trigonal C2Si2Ta3Ti in P3m1 by r2SCAN meta-GGA → enthalpy of formation -0.7 eV per atom